First-principles data

In3Bi3Te5Se [Cm] / PBEsol / bulk modulus B0: 32 GPa
NbPtCu [P-6m2] / MACE-MPA-0 (machine-learned potential) / bulk modulus B0: 224 GPa